Within r2SCAN meta-GGA, an AgCu7(110) slab in Fm-3m, #225 is found to have a r2SCAN molecular adsorption energy of H2O of -0.41 eV.
Within HSE06 hybrid DFT, CaCO3 in P-1, #2 is found to have a magnetic moment per atom of 0.00 μB/atom.
Au2Ba5O8 in I4/mmm, #139 was studied in r2SCAN+rVV10, where its volume equals 17.2 Å³ per atom.
Within derived from HSE06, and from the study of self-trapping (r2SCAN, with the carrier's self-interaction removed), with any spin-orbit correction, Al2CuLiO4 in I-4, #82 is found to have a theoretical separation of the self-trapped hole level from the CBM (any SOC correction included in the gap) of 1.31 eV.
Within r2SCAN meta-GGA, HfTiTc in Imma is found to have a volume of 17.4 Å³ per atom.
AgLa5Te4 in I4/m, #87 was studied in r2SCAN meta-GGA, where its theoretical energy gap equals 0.00 eV.
Within HSE06 (on a learned potential's structures, which DFT didn't relax again where its forces were small, with any size correction from that potential's own relaxations, and in HSE06's lattice), BaTa4O6 in P4/mmm is found to have an Em (Cu_i, lowest-barrier path, HSE06) of 1.445 eV.
ordered Hf0.125Ti0.875N in Fm-3m, #225 was studied in r2SCAN meta-GGA, where its density equals 6.64 g/cm3, its energy relative to the most stable decomposition products equals 20 meV/atom, its cohesion energy equals 6.76 eV atom⁻¹ and its electronic density of states at the Fermi level N(EF) equals 0.43 per eV per atom.
Ni4MgAs2 in P42/mnm, #136 was studied in r2SCAN meta-GGA, where its elastic shear modulus equals 43 GPa and its elastic modulus (E) equals 119 GPa.
Zr18H in R-3m, #166 was studied in r2SCAN meta-GGA, where its magnetic moment per atom equals 0.00 μB/atom.
Within GGA-PBEsol, AlTa3C2 in P63/mmc, #194 is found to have a theoretical energy gap of 0.00 eV.
AlInMgTe4 in I-4, #82 was studied in HSE06 hybrid DFT, where its theoretical minimum direct energy gap equals 2.44 eV, its theoretical band gap with SOC equals 2.00 eV, its density equals 4.69 g/cm3 and its energy relative to the most stable decomposition products equals -4 meV/atom.
perovskite ZrCaS3 was studied in r2SCAN+rVV10, where its B0 equals 76 GPa.
Within r2SCAN meta-GGA, the (310) surface of La4Pb3 in I-43d is found to have a surface energy per unit area of 0.91 J/m2.
Within r2SCAN+rVV10, AlInRaSe4 in P4/nbm, #125 (remark: no self-trapped carrier was found) is found to have a hole self-trapping energy of 0.00 eV.
Within r2SCAN meta-GGA, Sr3Ga3SbSi2O14 in P321 is found to have a ΔHf of -2.71 eV atom⁻¹.